Calculated properties

formula & symmetry & system & expt. & theory & result \\
\hline
Sc$_6$As$_3$TeSe$_2$ & #12 & - & - & DFT (r2SCAN) & density of states within about 0.4 eV of the Fermi level 0.437 states/eV per atom \\
CuAgPt$_2$ & #99 & - & - & PET-OMAD-S (machine-learned potential) & shear modulus (Hill average) 64.19 GPa; Young's modulus (Hill average) 172.8 GPa; elastic constant C11 321.5 GPa; elastic constant C12 106.9 GPa; elastic constant C13 153.0 GPa; elastic constant C33 222.7 GPa \\
ordered In$_{0.25}$Ga$_{0.75}$P$_{0.75}$As$_{0.25}$ & #156 & - & - & hybrid DFT (HSE06) & volume 22 Å³/atom \\
ZrO2 & P42/nmc & - & ZrO2 (tetragonal, P42/nmc): smallest direct gap 5.87 eV (film, nanostructure, 5 nm layers in Al2O3 nanolaminate, Al2O3 absorption subtracted, optical transmission and reflection) & hybrid DFT (HSE06) & theoretical smallest direct gap 5.818 eV \\
TiLi$_2$I$_6$ & #148 & lattice parameters set to Li$_2$HfI$_6$ values & - & PBEsol+DMFT & largest lasting moment of a d shell in the paramagnet 0.023 μB; largest instantaneous moment of a d shell 1.367 μB \\
CdHg2S3 & Imm2 & - & - & DFT-LDA & volume 25 Å³/atom \\
FeB-type hafnium monosilicide & #62 & - & formation enthalpy -142 kJ/mol, or -0.737 eV/atom (298 K) & DFT (PBEsol) & formation energy -0.9 eV/atom \\
Co$_2$NbZr$_2$ & #71 & - & - & DFT (r2SCAN) & longest distance from Co to its first shell of neighbours 2.463 Å \\